{"compound": "monoclinic CaAg2(SeO3)2", "space_group": "C2/m, no. 12", "method": "r²SCAN", "nearest neighbours (Se–O) [Å]": 1.67, "nearest neighbours (Ca–O) [Å]": 2.37, "nearest neighbours (Ag–O) [Å]": 2.48}
{"compound": "Mg3Pd2Hg3", "space_group": "P-62m", "method": "r²SCAN", "nearest neighbours (Mg–Pd) [Å]": 2.73, "nearest neighbours (Pd–Hg) [Å]": 2.87}
{"compound": "orthorhombic YAuZn2Al", "space_group": "Imm2, no. 44", "method": "r²SCAN", "nearest neighbours (Zn–Zn) [Å]": 2.50, "nearest neighbours (Au–Zn) [Å]": 2.51, "nearest neighbours (Zn–Al) [Å]": 2.55, "nearest neighbours (Y–Zn) [Å]": 3.14}
{"compound": "monoclinic LaGaGe2O7", "space_group": "P21/c, no. 14", "method": "r²SCAN", "nearest neighbours (Ge–O) [Å]": 1.71, "nearest neighbours (Ga–O) [Å]": 1.85, "nearest neighbours (La–O) [Å]": 2.40}
{"compound": "YRuH4", "space_group": "P21/c", "method": "r²SCAN", "nearest neighbours (Ru–H) [Å]": 1.66, "nearest neighbours (Y–H) [Å]": 2.26}
{"compound": "triclinic C10H8N2O4Zn", "space_group": "P-1, no. 2", "method": "r²SCAN+rVV10", "nearest neighbours (H–C) [Å]": 1.08, "nearest neighbours (C–O) [Å]": 1.27, "nearest neighbours (N–O) [Å]": 1.34, "nearest neighbours (Zn–O) [Å]": 2.04}
{"compound": "triclinic PdSe4S2Br2", "space_group": "P-1, no. 2", "method": "r²SCAN+rVV10", "nearest neighbours (Se–S) [Å]": 2.20, "nearest neighbours (Pd–Se) [Å]": 2.41, "nearest neighbours (Pd–Br) [Å]": 2.46}
{"compound": "Ca2ZnBi2", "space_group": "Ibam", "method": "r²SCAN+rVV10", "nearest neighbours (Zn–Bi) [Å]": 2.79, "nearest neighbours (Ca–Zn) [Å]": 3.11}